Ti4Se5Te3 [Pm], on the lattice of Mo4Se5Te3 by r2SCAN+D3(BJ) => ⟨d_NN⟩ 2.558 Å, mean distance d_avg of the 6 nearest atoms from the Ti site 2.608 Å
HfGe2SiO8 [Pmmm], cell parameters taken from HfSn2SiO8 by DFT (r2SCAN) => ⟨d_NN⟩ 1.962 Å, mean distance d_avg of the 6 nearest atoms from the Ge site 2.003 Å
GeZr2O6 [C2], [001] axis strained by +1.5%, remaining dimensions unchanged by DFT (PBE) => ⟨d_NN⟩ 1.853 Å, minimum first-shell distance around O 1.774 Å, longest O bond length in the first coordination shell 1.969 Å
Ba3ZrTi2O9 [P4/mmm], on the lattice of Pb3ZrTi2O9 by DFT (r2SCAN) => ⟨d_NN⟩ 2.144 Å, mean distance d_avg of the 12 nearest atoms from the Ba site 2.844 Å
Hf2ZrTiO8 [P2], [001] axis strained by +1.6%, remaining dimensions unchanged by DFT (PBE) => ⟨d_NN⟩ 2.026 Å, minimum first-shell distance around O 1.979 Å, longest O bond length in the first coordination shell 2.188 Å
Cs2Ba2Cl3I3 [Pmmm], cell parameters taken from Cs2Pb2Cl3I3 by DFT (PBE) => ⟨d_NN⟩ 3.234 Å, mean distance d_avg of the 6 nearest atoms from the Ba site 3.052 Å
MnTe [Cmcm], +4.5% biaxial strain in the (001) plane, other dimensions held by DFT (PBEsol) => ⟨d_NN⟩ 2.831 Å, minimum first-shell distance around Te 2.831 Å, longest Te bond length in the first coordination shell 2.956 Å
TiSn3S4Se4 [P3m1], +1.5% biaxial strain in the (0001) plane, other dimensions held by PBE+D3(BJ) => ⟨d_NN⟩ 2.617 Å, minimum first-shell distance around Se 2.634 Å, longest Se bond length in the first coordination shell 2.706 Å
LaS [Fm-3m], on the lattice of YS by DFT (PBE) => ⟨d_NN⟩ 2.764 Å, mean distance d_avg of the 6 nearest atoms from the La site 2.764 Å
Ga3PAsSb [Imm2], +1% biaxial strain in the (001) plane, other dimensions held by DFT (PBEsol) => ⟨d_NN⟩ 2.472 Å, minimum first-shell distance around Ga 2.424 Å, longest Ga bond length in the first coordination shell 2.605 Å
GaAlN2 [P3m1], (0001) in-plane biaxial strain of +3.6%, no out-of-plane cell relaxation by DFT (PBE) => ⟨d_NN⟩ 1.956 Å, minimum first-shell distance around Ga 1.989 Å, longest Ga bond length in the first coordination shell 2.008 Å
WMoSe4, two-dimensional structure, -0.8% in-plane biaxial strain by DFT (PBE) => ⟨d_NN⟩ 2.538 Å, thickness between the outermost atoms 3.368 Å, minimum first-shell distance around Mo 2.537 Å, longest Mo bond length in the first coordination shell 2.541 Å
Sr2ZrTiO6 [I4/m], [110] axis strained by -2.25%, remaining dimensions unchanged by DFT (r2SCAN) => ⟨d_NN⟩ 2.090 Å, minimum first-shell distance around Ti 1.927 Å, longest Ti bond length in the first coordination shell 1.973 Å
beta-Fe2PO5 [I41/amd], +1.6% uniaxial strain along [001], other dimensions held by DFT (r2SCAN) => ⟨d_NN⟩ 1.733 Å, minimum first-shell distance around P 1.532 Å, longest P bond length in the first coordination shell 1.532 Å
GeSi11 [P3m1], cell parameters taken from SnSi11 by DFT (PBEsol) => ⟨d_NN⟩ 2.387 Å, mean distance d_avg of the 4 nearest atoms from the Ge site 2.413 Å
CoRh3 [Cmmm], cell parameters taken from CoCu3 by DFT (PBEsol) => ⟨d_NN⟩ 2.390 Å, mean distance d_avg of the 14 nearest atoms from the Rh site 2.618 Å
scheelite SrWO4 [I41/a], [001] axis strained by +3.6%, remaining dimensions unchanged by DFT (PBEsol) => ⟨d_NN⟩ 1.935 Å, minimum first-shell distance around W 1.799 Å, longest W bond length in the first coordination shell 1.799 Å
CdZnC4N4S4 [I-4], (001) in-plane biaxial strain of +2.4%, no out-of-plane cell relaxation by DFT (PBEsol) => ⟨d_NN⟩ 1.460 Å, minimum first-shell distance around C 1.175 Å, longest C bond length in the first coordination shell 1.175 Å
LuCo3B2 [P6/mmm], cell parameters taken from ScCo3B2 by DFT (PBE) => ⟨d_NN⟩ 2.176 Å, mean distance d_avg of the 20 nearest atoms from the Lu site 2.861 Å
Ag6Cl5I [Cmmm], on the lattice of Na6Cl5I by DFT (PBEsol) => ⟨d_NN⟩ 2.773 Å, mean distance d_avg of the 6 nearest atoms from the Ag site 2.889 Å
SnCO4 [Cc], (001) in-plane biaxial strain of +2%, no out-of-plane cell relaxation by DFT (PBEsol) => ⟨d_NN⟩ 1.488 Å, minimum first-shell distance around C 1.368 Å, longest C bond length in the first coordination shell 1.441 Å
CaF2-type NiSi2, +1.5% shear deformation between [001] and [110] by DFT (PBE) => ⟨d_NN⟩ 2.348 Å, minimum first-shell distance around Si 2.348 Å, longest Si bond length in the first coordination shell 2.366 Å
Ta5Al2C3 [R-3m], (0001) in-plane biaxial strain of +2%, no out-of-plane cell relaxation by DFT (PBE) => ⟨d_NN⟩ 2.351 Å, minimum first-shell distance around Ta 2.203 Å, longest Ta bond length in the first coordination shell 2.249 Å
GeBi2S4, two-dimensional structure, cell parameters taken from GeBi2Se4 by DFT (r2SCAN) => ⟨d_NN⟩ 2.725 Å, thickness between the outermost atoms 9.864 Å, first-shell ⟨d⟩ at the S site 2.889 Å
VMoSe4, sheet, on the lattice of WMoSe4 by DFT (PBE) => ⟨d_NN⟩ 2.511 Å, thickness between the outermost atoms 3.302 Å, mean distance d_avg of the 6 nearest atoms from the V site 2.505 Å
PbGe3O8 [Cmmm], cell parameters taken from PbSi3O8 by DFT (PBE) => ⟨d_NN⟩ 1.852 Å, mean distance d_avg of the 6 nearest atoms from the Ge site 1.858 Å
RbBe2BO3F2 [R32], on the lattice of KBe2BO3F2 by DFT (PBE) => ⟨d_NN⟩ 1.608 Å, mean distance d_avg of the 6 nearest atoms from the Rb site 2.818 Å
ScB5N6 [Amm2], on the lattice of AlB5N6 by PBE+D3(BJ) => ⟨d_NN⟩ 1.466 Å, mean distance d_avg of the 3 nearest atoms from the Sc site 1.799 Å
3R-MoS2 [R3m], -3% biaxial strain in the (0001) plane, other dimensions held by PBE+D3(BJ) => ⟨d_NN⟩ 2.378 Å, minimum first-shell distance around S 2.378 Å, longest S bond length in the first coordination shell 2.379 Å
RhCoAu2 [C2/m], on the lattice of RhCoPt2 by DFT (PBEsol) => ⟨d_NN⟩ 2.652 Å, mean distance d_avg of the 12 nearest atoms from the Au site 2.689 Å
MgHgS2 [R3m], on the lattice of MgCdS2 by DFT (PBE) => ⟨d_NN⟩ 2.484 Å, mean distance d_avg of the 4 nearest atoms from the Hg site 2.563 Å
BaCaTi2O6 [P4mm], cell parameters taken from BaSrTi2O6 by DFT (PBEsol) => ⟨d_NN⟩ 2.061 Å, mean distance d_avg of the 12 nearest atoms from the Ca site 2.745 Å